DFT results

According to HSE06@PBE, Ge$_3$Hf$_3$N$_8$ (P$\bar{6}$, no. 174) has a calculated smallest valence-to-conduction band gap at the same k-point of 2.754 eV.
According to r2SCAN, CuGeMg$_2$ (F$\bar{4}$3m, no. 216) has a length of lattice vector a of 6.473 Å, a ρ of 4.527 g/cc and a mean nearest-neighbour distance of 2.803 Å.